First-principles data

Q: What does r2SCAN+U give for CoICl (Pna21)?
A: The density is 3.62 g/cm³ and the energy above competing phases is 27 meV/atom.

Task: estimate the r2SCAN+U result for CoRuO4 (I41md).
Answer: density 6.46 g/cm³, energy above competing phases 35 meV/atom and states at Fermi level 0.41 per eV per atom

Task: estimate the r²SCAN result for triclinic sodium copper manganese fluoride (NaCuMn$_2$F$_8$) (P$\bar{1}$).
Answer: density 3.85 g/cm³, energy above competing phases 2 meV/atom and cohesive energy 4.20 eV/atom

Experiment gives Cu2O(SO4) (C2/m) a density of 4.171 g/cm³ (dolerophanite, 298 K, X-ray diffraction).
Q: What does r2SCAN+rVV10 give for monoclinic Cu$_2$O(SO$_4$) (copper oxysulfate) (C2/m)?
A: The density is 4.25 g/cm³, the energy above competing phases is 25 meV/atom and the cohesive energy is 4.32 eV/atom.

Q: What does r²SCAN give for Sc2Bi (P4/nmm)?
A: The density is 6.73 g/cm³, the energy above competing phases is -28 meV/atom, the cohesive energy is 4.11 eV/atom and the states at Fermi level is 0.64 per eV per atom.

As measured, WN2 (hexagonal) has a density of 7700 kg/m³.
Q: What does r²SCAN give for hexagonal WN$_2$ (tungsten dinitride) (P$\bar{6}$m2)?
A: The density is 12.32 g/cm³, the energy above competing phases is 108 meV/atom and the cohesive energy is 6.21 eV/atom.

Task: estimate the r²SCAN result for rhombohedral Li$_2$MgC$_2$O$_6$ (R$\bar{3}$).
Answer: density 2.63 g/cm³, energy above competing phases 18 meV/atom and cohesive energy 5.47 eV/atom

Task: estimate the r2SCAN+rVV10 result for KSbP2Se6 (P21).
Answer: density 4.21 g/cm³, energy above competing phases -26 meV/atom and cohesive energy 3.15 eV/atom

Q: What does optB86b-vdW give for 1T-Nb2CS2 (P-3m1)?
A: The density is 5.46 g/cm³ and the states at Fermi level is 0.28 per eV per atom.

Task: estimate the r²SCAN result for tetragonal Sc$_2$Ni$_2$Pb intermetallic (P4/mbm).
Answer: density 7.93 g/cm³, energy above competing phases 24 meV/atom, cohesive energy 4.51 eV/atom and states at Fermi level 0.75 per eV per atom

Task: estimate the r²SCAN result for orthorhombic Ba$_2$Fe$_2$O$_5$ (dibarium ferrite) (Pbam).
Answer: density 6.04 g/cm³ and cohesive energy 5.39 eV/atom

Q: What does r²SCAN give for Ca3ZnN4 (P4/mmm)?
A: The density is 3.27 g/cm³, the energy above competing phases is 92 meV/atom, the cohesive energy is 4.04 eV/atom and the states at Fermi level is 0.31 per eV per atom.

Q: What does r²SCAN give for ScPd2Ga7 (I4/mmm) (no spin)?
A: The density is 7.22 g/cm³, the cohesive energy is 3.71 eV/atom and the states at Fermi level is 0.24 per eV per atom.

Task: estimate the r²SCAN result for orthorhombic Ca$_6$PtSn$_3$ intermetallic (Immm).
Answer: density 4.43 g/cm³ and cohesive energy 3.50 eV/atom

Task: estimate the r²SCAN result for hexagonal TmNiIn intermetallic (P$\bar{6}$2m).
Answer: density 9.85 g/cm³, energy above competing phases 8 meV/atom and states at Fermi level 0.85 per eV per atom

Q: What does r2SCAN+U give for monoclinic sodium manganese fluoride (NaMn$_2$F$_7$) (C2/c)?
A: The density is 3.04 g/cm³.

Measurements on Tb(OH)3 (hexagonal, P63/m) find a density of 5660 kg/m³.
Task: estimate the r²SCAN result for hexagonal Tb(OH)$_3$ (terbium hydroxide) (P6$_3$/m).
Answer: density 3.94 g/cm³

Q: What does r²SCAN give for hexagonal LiHf$_2$Zr$_3$Ga$_3$ intermetallic (P6$_3$/mcm)?
A: The density is 8.19 g/cm³, the energy above competing phases is 57 meV/atom, the cohesive energy is 4.88 eV/atom and the states at Fermi level is 0.73 per eV per atom.

Task: estimate the r2SCAN+U result for monoclinic Ga$_2$Ba$_3$GeO$_8$ (P2$_1$/m) (no spin).
Answer: density 6.25 g/cm³

Task: estimate the r2SCAN+D4 result for rhombohedral LuOBr (lutetium oxybromide) (R$\bar{3}$m).
Answer: density 7.54 g/cm³ and energy above competing phases -75 meV/atom

Task: estimate the r2SCAN+rVV10 result for triclinic CsOH·4H$_2$O (P1).
Answer: density 2.64 g/cm³ and cohesive energy 3.56 eV/atom

When VSbO4 (P42/mnm) is measured, the density is 5980 kg/m³.
Q: What does r2SCAN+U give for orthorhombic VSbO$_4$ (vanadium antimonate) (Cmmm)?
A: The density is 5.94 g/cm³ and the energy above competing phases is 26 meV/atom.

Task: estimate the r2SCAN+rVV10 result for tetragonal Rb$_2$Cs$_2$OBr$_2$ (I4/mmm).
Answer: density 3.86 g/cm³ and cohesive energy 2.96 eV/atom

Task: estimate the r²SCAN result for hexagonal potassium cadmium antimonide (KCdSb) (P6$_3$/mmc).
Answer: density 4.37 g/cm³ and cohesive energy 2.01 eV/atom